Calculated properties

K2ReICl5 in I4mm by AM05 (remark: doubtful: it includes the strain energy of another functional's geometry) → enthalpy of mixing ΔH_mix from the Fm-3m end members K2ReI6 and K2ReCl6 14.66 meV atom⁻¹